Relaxed structures from a DFT study of CH2CC adsorbed on Si/Ti-terminated Ti5Si3(0001)

They can include metastable forms and reference structures, such as a clean host or a free molecule. Learned potentials proposed many of the starting structures, and made any amorphous part.

A slab (C3H2Si36Ti54, net moment 1.8 μB), relaxed in rev-vdW-DF2 with the first 48 atoms held:
95
Lattice="12.894 0 0 -6.447 11.1665 0 0 0 22.5" pbc="T T F"
Si 6.447 0.807 6
Si 2.525 1.458 6
Si 10.369 1.458 6
Ti 0 1.858 6
Ti 4.838 2.793 6
Ti 8.056 2.793 6
Si 0 4.529 6
Si 3.922 5.18 6
Si 8.972 5.18 6
Ti 6.447 5.58 6
Ti -1.609 6.515 6
Ti 1.609 6.515 6
Si 6.447 8.251 6
Si -2.525 8.902 6
Si 2.525 8.902 6
Ti 0 9.303 6
Ti -4.838 10.237 6
Ti 4.838 10.237 6
Ti 4.298 0 7.276
Ti 8.596 0 7.276
Ti -2.149 3.722 7.276
Ti 2.149 3.722 7.276
Ti -4.298 7.444 7.276
Ti 4.298 7.444 7.276
Ti 1.609 0.929 8.552
Ti 11.285 0.929 8.552
Ti 6.447 1.864 8.552
Si 3.922 2.264 8.552
Si 8.972 2.264 8.552
Si 0 2.915 8.552
Ti 4.838 4.651 8.552
Ti 8.056 4.651 8.552
Ti 0 5.586 8.552
Si -2.525 5.987 8.552
Si 2.525 5.987 8.552
Si 6.447 6.637 8.552
Ti -1.609 8.373 8.552
Ti 1.609 8.373 8.552
Ti 6.447 9.308 8.552
Si -3.922 9.709 8.552
Si 3.922 9.709 8.552
Si 0 10.36 8.552
Ti 4.298 0 9.829
Ti 8.596 0 9.829
Ti -2.149 3.722 9.829
Ti 2.149 3.722 9.829
Ti -4.298 7.444 9.829
Ti 4.298 7.444 9.829
Ti -0.01 1.825 11.015
Ti -4.875 10.247 11.036
Si 6.446 0.789 11.064
Si 2.547 1.47 11.123
Si 10.331 1.477 11.123
Ti 4.861 2.81 11.084
Ti 8.021 2.811 11.074
Si 0 4.473 11.137
Si 3.9 5.195 11.077
Si 8.986 5.189 11.064
Ti 6.443 5.538 11.075
Ti -1.583 6.527 11.091
Ti 1.578 6.522 11.088
Si 6.448 8.204 11.124
Si -2.574 8.927 11.138
Si 2.551 8.924 11.113
Ti -0.013 9.274 11.088
Ti 4.864 10.251 11.059
Ti 4.371 0.038 12.538
Ti 8.529 0.014 12.522
Ti 2.207 3.747 12.541
Ti 10.68 3.761 12.534
Ti 4.289 7.416 12.527
Ti 8.6 7.372 12.538
Ti 1.512 0.883 13.547
Ti 11.337 0.859 13.536
Ti 6.45 1.84 13.467
Si -0.009 2.993 13.483
Ti 4.809 4.667 13.471
Ti 8.068 4.651 13.463
Ti 0.004 5.61 13.484
Ti -1.58 8.351 13.488
Ti 1.611 8.37 13.467
Si -3.835 9.677 13.489
Ti 6.511 9.285 13.569
Si 3.887 9.73 13.562
Si 3.964 2.287 13.695
Si 8.938 2.274 13.666
Si -2.48 6.005 13.74
Si 2.488 6.012 13.717
Si 6.445 6.587 13.678
Si 0.005 10.3 13.74
C 0.074 0.076 14.601
C 5.435 10.498 15.052
C 5.526 9.309 15.787
H 4.654 8.694 16.013
H 6.418 9.135 16.402

A slab (C3H2Si36Ti54, net moment 1.3 μB), relaxed in rev-vdW-DF2 with the first 48 atoms held:
95
Lattice="12.894 0 0 -6.447 11.1665 0 0 0 22.5" pbc="T T F"
Si 6.447 0.807 6
Si 2.525 1.458 6
Si 10.369 1.458 6
Ti 0 1.858 6
Ti 4.838 2.793 6
Ti 8.056 2.793 6
Si 0 4.529 6
Si 3.922 5.18 6
Si 8.972 5.18 6
Ti 6.447 5.58 6
Ti -1.609 6.515 6
Ti 1.609 6.515 6
Si 6.447 8.251 6
Si -2.525 8.902 6
Si 2.525 8.902 6
Ti 0 9.303 6
Ti -4.838 10.237 6
Ti 4.838 10.237 6
Ti 4.298 0 7.276
Ti 8.596 0 7.276
Ti -2.149 3.722 7.276
Ti 2.149 3.722 7.276
Ti -4.298 7.444 7.276
Ti 4.298 7.444 7.276
Ti 1.609 0.929 8.552
Ti 11.285 0.929 8.552
Ti 6.447 1.864 8.552
Si 3.922 2.264 8.552
Si 8.972 2.264 8.552
Si 0 2.915 8.552
Ti 4.838 4.651 8.552
Ti 8.056 4.651 8.552
Ti 0 5.586 8.552
Si -2.525 5.987 8.552
Si 2.525 5.987 8.552
Si 6.447 6.637 8.552
Ti -1.609 8.373 8.552
Ti 1.609 8.373 8.552
Ti 6.447 9.308 8.552
Si -3.922 9.709 8.552
Si 3.922 9.709 8.552
Si 0 10.36 8.552
Ti 4.298 0 9.829
Ti 8.596 0 9.829
Ti -2.149 3.722 9.829
Ti 2.149 3.722 9.829
Ti -4.298 7.444 9.829
Ti 4.298 7.444 9.829
Ti 4.885 2.827 11.049
Ti 8.031 2.81 11.025
Si 6.448 0.774 11.113
Si 2.573 1.492 11.142
Si 10.32 1.489 11.137
Ti -0.004 1.828 11.087
Si -0.003 4.511 11.064
Si 3.887 5.207 11.123
Si 9.001 5.198 11.091
Ti 6.447 5.569 11.088
Ti -1.583 6.535 11.075
Ti 1.579 6.538 11.072
Si 6.446 8.237 11.088
Si -2.55 8.91 11.074
Si 2.551 8.916 11.081
Ti 0 9.264 11.08
Ti -4.851 10.267 11.075
Ti 4.854 10.272 11.08
Ti -2.1 3.765 12.539
Ti 2.071 3.755 12.536
Ti -4.294 7.454 12.517
Ti 4.298 7.463 12.524
Ti -2.148 11.096 12.525
Ti 2.135 11.119 12.543
Ti 6.442 9.343 13.441
Ti 1.549 0.89 13.463
Ti 11.308 0.903 13.482
Ti 6.444 1.992 13.464
Si 3.809 2.19 13.47
Si 9.038 2.224 13.52
Ti 8.046 4.606 13.507
Ti -0.006 5.579 13.459
Ti -1.622 8.39 13.46
Ti 1.611 8.392 13.461
Ti 4.779 4.604 13.57
Si -0.013 2.866 13.736
Si -2.497 6.019 13.676
Si 2.491 6.019 13.663
Si 6.453 6.662 13.708
Si -3.963 9.713 13.701
Si 3.951 9.72 13.698
Si -0.004 10.342 13.695
C 6.432 5.162 14.738
C 6.527 3.796 14.856
C 5.57 2.907 15.389
H 5.81 1.826 15.533
H 4.817 3.235 16.114

A slab (C3H2Si36Ti54, net moment 0.9 μB), relaxed in rev-vdW-DF2 with the first 48 atoms held:
95
Lattice="12.894 0 0 -6.447 11.1665 0 0 0 22.5" pbc="T T F"
Si 6.447 0.807 6
Si 2.525 1.458 6
Si 10.369 1.458 6
Ti 0 1.858 6
Ti 4.838 2.793 6
Ti 8.056 2.793 6
Si 0 4.529 6
Si 3.922 5.18 6
Si 8.972 5.18 6
Ti 6.447 5.58 6
Ti -1.609 6.515 6
Ti 1.609 6.515 6
Si 6.447 8.251 6
Si -2.525 8.902 6
Si 2.525 8.902 6
Ti 0 9.303 6
Ti -4.838 10.237 6
Ti 4.838 10.237 6
Ti 4.298 0 7.276
Ti 8.596 0 7.276
Ti -2.149 3.722 7.276
Ti 2.149 3.722 7.276
Ti -4.298 7.444 7.276
Ti 4.298 7.444 7.276
Ti 1.609 0.929 8.552
Ti 11.285 0.929 8.552
Ti 6.447 1.864 8.552
Si 3.922 2.264 8.552
Si 8.972 2.264 8.552
Si 0 2.915 8.552
Ti 4.838 4.651 8.552
Ti 8.056 4.651 8.552
Ti 0 5.586 8.552
Si -2.525 5.987 8.552
Si 2.525 5.987 8.552
Si 6.447 6.637 8.552
Ti -1.609 8.373 8.552
Ti 1.609 8.373 8.552
Ti 6.447 9.308 8.552
Si -3.922 9.709 8.552
Si 3.922 9.709 8.552
Si 0 10.36 8.552
Ti 4.298 0 9.829
Ti 8.596 0 9.829
Ti -2.149 3.722 9.829
Ti 2.149 3.722 9.829
Ti -4.298 7.444 9.829
Ti 4.298 7.444 9.829
Ti 4.862 2.819 11.016
Ti 8.029 2.82 11.036
Si 6.447 0.782 11.123
Si 2.574 1.486 11.137
Si 10.323 1.488 11.138
Ti 0.003 1.83 11.09
Si -0.001 4.513 11.064
Si 3.887 5.203 11.124
Si 9.014 5.202 11.123
Ti 6.449 5.551 11.06
Ti -1.575 6.54 11.075
Ti 1.577 6.537 11.074
Si 6.441 8.217 11.113
Si -2.549 8.914 11.077
Si 2.539 8.912 11.064
Ti -0.003 9.273 11.084
Ti -4.859 10.261 11.087
Ti 4.856 10.263 11.088
Ti -2.084 3.755 12.537
Ti 2.083 3.76 12.533
Ti -4.279 7.466 12.527
Ti 4.253 7.496 12.521
Ti -2.141 11.105 12.542
Ti 2.152 11.084 12.538
Ti 1.589 0.914 13.484
Ti 11.321 0.915 13.487
Ti 6.438 1.97 13.548
Si 3.85 2.234 13.484
Si 9.043 2.205 13.488
Ti 4.928 4.641 13.537
Ti 0.006 5.577 13.463
Ti -1.638 8.39 13.472
Ti 1.632 8.383 13.467
Ti 6.45 9.31 13.467
Ti 8.109 4.605 13.565
Si 6.411 6.658 13.565
Si 0.006 2.868 13.739
Si -2.482 6.013 13.678
Si 2.5 6.012 13.666
Si -3.962 9.728 13.716
Si 3.976 9.734 13.74
Si 0.002 10.311 13.696
C 6.42 3.619 14.603
C 6.525 4.933 15.051
C 7.606 5.444 15.782
H 7.71 6.507 16.005
H 8.203 4.756 16.394
